When the reaction I* + H* → HI(g) (recombinative desorption) at two top atoms that face each other across a trough (Ge-I and Sn-H) on otherwise H-covered Ge(110) (1.36 nm² cell) is calculated with HSE06-D3(BJ)//r2SCAN+rVV10 (remark: r2SCAN+rVV10 missed its lab check on barriers; no saddle was found), the activation barrier is 2.52 eV.